Calculated properties

When a Ga atom (bonded to 4 O at 1.81 to 1.96 Å) in non-crystalline In-Ga oxide of metal composition In:Ga = 3:1 (defect-free, melt-quenched sample 8) is calculated with HSE06 on r2SCAN geometries (remark: such values missed their lab check; a learned potential made the glass), the quadrupole coupling C_Q of ⁷¹Ga is 28.8 MHz.

When Sn-site Bi (BiSn) in rutile stannic oxide (net magnetization 0 μB (q = +1), 1 μB (q = 0)) is calculated with r2SCAN + one-dimensional multiphonon theory with HSE06 coupling (remark: from an extrapolated curve; near or past the s-wave limit, so it only shows fast capture; such values missed their lab check badly, and real capture can be far faster), the direct multiphonon capture cross-section at 300 K (electron capture at charge +1) is 1.8e-13 cm².

We ran DFT-r2SCAN on an O atom (bonded to 2 Ga and 1 Zn at 1.83 to 1.90 Å) in non-crystalline Ga-Zn oxide of metal composition Ga:Zn = 1:1 (defect-free, melt-quenched sample 4) (remark: such values missed their lab check; a learned potential made the glass) and found that its quadrupole coupling C_Q of ¹⁷O is 5.05 MHz and its field-gradient asymmetry η is 0.32.

When Pd in place of one Ni atom 4.2 Å below the Al/Ni-terminated NiAl(110) surface is calculated with r2SCAN+rVV10 on rescaled rev-vdW-DF2 geometries (remark: the same calculation in rev-vdW-DF2 missed its lab check on pure metals), the substitution energy (Pd taken from solid Pd, Ni returned to ferromagnetic solid Ni) is -0.16 eV.

We ran r2SCAN+rVV10 on a bilayer of GaSe-type Ga2SSe (Se-Ga-Ga-S from the bottom) on GaSe with its upper layer shifted 5/6 of the cell's long diagonal from AbbA AbbA stacking (sites lettered from the bottom, anions in capitals, strained to a common lattice, AbbA BccB is at 1/3) (remark: not checked against measurements) and found that its energy relative to AbbA BccB stacking is 39.12 meV per unit cell, its interlayer spacing between the facing atomic planes is 3.678 Å and its electrostatic potential step (vacuum above minus below) is -218.8 mV.

We ran DFT-PBEsol on cleavage through a sheet of Ca on Co sites in the (0001) plane of Co (space group P63/mmc) (4.78 Ca per nm² or 1 per 4 primitive cells of the plane, neutral cell, cut between atomic planes 1.98 Å apart) (remark: not checked against measurements) and found that its change in the rigid work of separation per Ca atom (from the pure crystal's) is -1.13 eV, its peak traction (in rigid separation) is 28.4 GPa and its relative change in the peak traction (from the pure crystal's) is -21.9 %.

We ran r2SCAN+rVV10 on B3-type ZnO:Y with cation-site occupancies of 4.17% Y and 2.08% compensating vacancies (zero pressure, one Zn45Y2O48 SQS) and found that its mean Bader charge of Zn is 1.28 e, its mean Bader charge of Y is 2.20 e and its mean Bader charge of O is -1.29 e.

When an O atom (bonded to 3 In at 2.08 to 2.12 Å) in a-InGaZnO (In:Ga:Zn = 4:1:1) (defect-free, melt-quenched sample 7) is calculated with DFT-r2SCAN (remark: such values missed their lab check; a learned potential made the glass), the quadrupole coupling C_Q of ¹⁷O is 5.63 MHz and the field-gradient asymmetry η is 0.29.

When an O atom (bonded to 1 Ga and 3 Zn; 3.09 Å from the defect) (the higher in coupling of 2 such) at an O vacancy (charge 0; the missing O was bonded to 1 Ga and 3 Zn; nearest metals Zn at 1.4 Å, Ga at 1.6 Å, Zn at 2.4 Å, Zn at 2.6 Å and Zn at 3.3 Å) in a-InGaZnO (In:Ga:Zn = 1:3:6) is calculated with HSE06 on r2SCAN geometries (remark: such values missed their lab check; a learned potential made the glass; includes a lasting rearrangement of the glass), the quadrupole coupling C_Q of ¹⁷O is 3.05 MHz.

When the gas-phase ligand exchange Pt(acac)2 + Al(CH3)2Cl → Pt(acac)Cl + Al(acac)(CH3)2 (acac: acetylacetonate) is calculated with ωB97M-V//ωB97X-D3(BJ), the Eckart tunneling factor at the highest transition state (100 °C) is 1, the Eckart tunneling factor at the highest transition state (200 °C) is 1, the Eckart tunneling factor at the highest transition state (300 °C) is 1 and the Eckart tunneling factor at the highest transition state (400 °C) is 1.

We ran r2SCAN+rVV10 on the reaction Al-O + H2 → Al-H + H-O of one molecule with one Al-O bond in Zr2Al2O7 with an amorphous structure (single site picked for low TS energy, d(Al–O) = 1.86 Å, attacked Al coordination 5 O, leaving O coordination 2 Al + 2 Zr, angles to the bond at that O = 90°, 132°, 140°) (remark: a learned potential made the glass) and found that its zero-point correction to the energy of the molecule beside the bond before it reacts (relative to the free gas and the empty glass) is 0.23 eV.

We ran r2SCAN+rVV10 on the etch step NF3(g) → F (on 1 Ga) + NF2 (on 1 P) (NF3 breaking its N-F bond) on clean GaP(110) slab (1.25 nm^2 surface supercell) and found that its F-N distance at the transition state (a bond that the reaction breaks) is 1.58 Å and its lower bound on the transition state's imaginary frequency is 229 cm-1.

When HfO2 (polar orthorhombic, No. 29) doped with Y on 3.12% of cation sites and H on 1.56% of anion sites (zero pressure, one Hf31YO63H SQS) is calculated with DFT (LDA) (remark: not checked against measurements), the computed band gap (counting any defect levels) is 4.3 eV.

When 2H-WSe2 (monolayer, free-standing), defect: OH2_Se is calculated with r2SCAN+rVV10 (remark: the same atoms are lower as another defect; such values missed their lab check), the transition level above valence band (+1/0) is 0.27 eV, the transition level below conduction band (+1/0) is 1.43 eV and the transition level relative to the vacuum level (+1/0) is -5.07 eV.

We ran PBEsol on HSE06 geometries on Hf-site Cu (CuHf) in zircon-type hafnium orthosilicate (charge -2, spin 1/2, about C2v symmetry, nucleus: O with 1 Si at 1.61 Å, 1 Cu at 2.11 Å and 1 Hf at 2.17 Å, 2.11 Å from the atom with the most spin, mean of 2 alike) and found that its isotropic ¹⁷O hyperfine coupling a is -37.7 MHz, its axial ¹⁷O hyperfine coupling b (A∥ = a + 2b) is -8.45 MHz and its net spin on the atom (in its Voronoi cell) is 0.051 electrons.

We ran HISS on a dangling bond on a Ga atom bonded to three N, with H added, near the interface of Si3N4 on the polar orientations of GaN (0.6 Å into the GaN from its (0001) gallium-face interface with Si3N4 (interface 1)) (remark: one site in one model; a lower structure may be missing; the passivant doesn't stay bonded at the defect; the defect moves or rebonds away from this site; not checked against measurements) and found that its binding energy (positive if bound) relative to a free H atom (Fermi level at the CBM of GaN) is 3.72 eV.

We ran PBEsol ΔSCF on r2SCAN+rVV10 geometries on a surface Rh atom (bonded to 9 Rh, and to Mo of the adsorbate; 0.1 Å above the adsorbate-free surface's top heavy atom) beside reacted MoOCl4 (split into Cl2MoO (on Rh) and 2 × Cl (on Rh)) on bare Rh(111) (coverage 1.01 per nm²) (remark: its lab check passed, but had no case like this; other products may be lower) and found that its core-level Rh 3d5/2 binding energy (from the Fermi level, calibrated to one measured line) is 307.29 eV and its core-level Rh 3d5/2 binding-energy shift (relative to the substrate's own line) is 0.08 eV.

When an O atom (neighbours Ga at 1.86 Å (which has 5 O), In at 2.09 Å (5 O), In at 2.19 Å (6 O)) in non-crystalline In-Ga oxide of metal composition In:Ga = 1:1 (quenched structure 5, no defects, broadening of 1 eV, energy axis shifted so the ZnO peak matches experiment) is calculated with LAK with a full core hole on r2SCAN geometries (remark: such values missed their lab check; a learned potential made the glass), the onset of the O K-edge absorption (where the cross-section reaches 0.25 Mb) is 531.57 eV, the centroid of the O K-edge absorption (over 528 to 548 eV) is 538.57 eV, the peak energy of the O K-edge absorption (1st of 2 peaks) is 533.6 eV and the peak energy of the O K-edge absorption (2nd of 2 peaks) is 538.3 eV.

We ran r2SCAN+rVV10//rev-vdW-DF2 on SiCl3F adsorbed on the Si/Ti-terminated Ti5Si3(0001) surface (remark: the same calculation in rev-vdW-DF2 missed its lab check on binding energies; run without spin, with rev-vdW-DF2's change with spin added; the program warned about an electronic state) and found that its harmonic free energy of adsorption at 10 Pa (200 °C) is -1.13 eV, its harmonic free energy of adsorption at 10 Pa (300 °C) is -0.88 eV and its harmonic free energy of adsorption at 10 Pa (400 °C) is -0.63 eV.

We ran LAK on r2SCAN geometries on β-Ga2O3 (C2/m) with 8.33% Ta occupancy of the Ga sublattice (N_Ta = 3.2×10²¹ cm⁻³) (ordered neutral dopants, site CN = 6 (O neighbors), undoped-host lattice (r2SCAN), site sym. m, w/o SOC) (remark: not checked against measurements; dopant states pin the Fermi level, so the carrier count is an estimate) and found that its mean energy of the third-lowest majority-spin Ta d level in the conduction band (above the valence band edge) is 5.47 eV, its bottom of the third-lowest majority-spin Ta d level in the conduction band (above the valence band edge) is 5.42 eV, its top of the third-lowest majority-spin Ta d level in the conduction band (above the valence band edge) is 5.62 eV, its filling of the third-lowest majority-spin Ta d level in the conduction band is 0.0 % and its share on Ta of the third-lowest majority-spin Ta d level in the conduction band is 73 %.

We ran PBEsol ΔSCF on r2SCAN+rVV10 geometries on a surface Ti atom (bonded to 8 Si, and to O of the adsorbate; 0.1 Å above the adsorbate-free surface's top heavy atom) beside reacted SiMe3(OMe) (split into C3H9Si (on Si and Ti) and CH3O (on Ti)) on clean C54-TiSi2(001) (surface concentration Γ = 0.64 nm⁻²) (remark: its lab check passed, but had no case like this; the thin slab distorts; the surface is metastable, as it has a lower form; its calibration, in a metal, may not carry over; other products may be lower) and found that its core-level Ti 2p3/2 binding energy (from the Fermi level, calibrated to one measured line) is 454.33 eV.

We ran rev-vdW-DF2 on r2SCAN+rVV10 geometries on the reaction La-O + HCl → La-Cl + H-O of one molecule with one La-O bond in LaAlO3 with an amorphous structure (2.6 Å bond (low-product choice), La attacked with 7 O neighbours, leaving O with 4 La neighbours at 97°, 113° and 126° to the bond) (remark: the same calculation in r2SCAN+rVV10 missed its lab check on reaction energies; a learned potential made the glass; other bonds change too; the search is unsure in glasses with a metal; the molecule falls apart with no barrier) and found that its reaction energy (from the free gas and the empty glass, negative if favourable) is -1.36 eV.

We ran RPBE//rev-vdW-DF2 on CHNH2(a) → CNH2(a) + H(a) on the Al-terminated (10-11) face of Ni2Al3 (remark: not checked against measurements) and found that its reaction energy (each species adsorbed separately) is 0.17 eV.

When Sn on Ga's site with added H near the interface of amorphous SiO2 on β-Ga2O3(-201) (depth 2.6 Å in β-Ga2O3 (from interface 1)) is calculated with DFT-HSE06 (remark: one site in one model), the net spin moment (charge state +2) is 0.00 μB.

We ran LDA on rescaled PBEsol geometries on the (7 -1 1) surface of Ni (space group Fm-3m) (unreconstructed, vicinal to (100)) (remark: not checked against measurements) and found that its work function is 5.2 eV.

We ran r2SCAN on HSE06 geometries on Ge-site Tc (TcGe) in argutite (germanium oxide) (charge 0, spin 3/2, about D2h symmetry, nucleus: Ge with 6 O at 1.88 to 1.90 Å, 3.45 Å from the atom with the most spin, mean of 4 alike) (remark: the isotropic part lacks core polarization) and found that its isotropic ⁷³Ge hyperfine coupling a is -2.45 MHz and its axial ⁷³Ge hyperfine coupling b (A∥ = a + 2b) is -0.13 MHz.

When a free-standing Hf0.5Zr0.5O2 slab (parent phase: polar orthorhombic Pca21, orientation: (001), cation layers: 6) (P ∥ c, Hf/Zr layer-ordered, 1×2 supercell, passivated by 2 OH⁻ on the +P face and 2 H⁺ on the −P face, 2 La_Hf + 1 V_O per 53 Å², dopants in the top cation layer of the −P face) is calculated with r2SCAN+rVV10 (remark: this method missed its lab check; includes a rearrangement of a face with the dopants in the middle), the segregation energy from the film's middle (negative if favorable) is -0.928 eV per La.

We ran binary-encounter-Bethe (BEB) theory on G0W0 levels//ωB97X-D3(BJ) on gaseous AsOCl2 (name: dichlorooxoarsenic) (remark: not checked against measurements) and found that its total electron-impact ionization cross section at 12 eV is 0.0854 Å², its total electron-impact ionization cross section at 15 eV is 1.26 Å², its total electron-impact ionization cross section at 20 eV is 3.95 Å², its total electron-impact ionization cross section at 30 eV is 7.66 Å², its total electron-impact ionization cross section at 50 eV is 10.8 Å² and its total electron-impact ionization cross section at 70 eV is 11.4 Å².

We ran DFT-r2SCAN on the O-C pair (OAs–CAs) in B3 aluminum arsenide (charge 0, Cs symmetry, local vibrational mode: the 3rd highest of 12 found about its light atoms, mainly a stretch of Al-C) (remark: further local modes may be missing) and found that its isotope shift of the harmonic wavenumber (¹³C in place of ¹²C at the defect's C) is -18.2 cm-1.

We ran ωB97M-V//r2SCAN+rVV10 on PH3 on a hydroxylated MgO(111) slab, bridging OH density 13.1 nm⁻² (molecular adsorbate, areal density 1.09 nm⁻²) (remark: not checked against measurements) and found that its adsorption energy (negative if bound) is -0.20 eV.

When anatase TiO2 with 1 La for Ti and 1 interstitial Li in 16 formula units (lowest arrangement found, stress-free, space group P1) is calculated with DFT-PBEsol (remark: not checked against measurements), the lowest zone-center optical phonon (49-atom cell, no LO-TO splitting) is 59 cm-1 and the highest zone-center optical phonon (49-atom cell, no LO-TO splitting) is 900 cm-1.

When the vacancy-Cl pair (VZn–ClSe) in zinc-blende ZnSe (lowest-energy configuration for each charge state) is calculated with DD-r2SCAN (remark: not checked against measurements), the relaxation volume (charge -1, Fermi level at the valence band top) is -11.0 Å³, the relaxation volume (charge -1, Fermi level at the conduction band bottom) is -22.2 Å³, the slope of the formation energy with tensile biaxial strain in the (001) plane (charge -1, Fermi level at the valence band top) is 38 meV/%, the slope of the formation energy with tensile strain under uniaxial stress along [110] (charge -1, Fermi level at the valence band top, minimum over orientations) is 16 meV/% and the slope of the formation energy with tensile strain under uniaxial stress along [110] (charge -1, Fermi level at the valence band top, maximum over orientations) is 22 meV/%.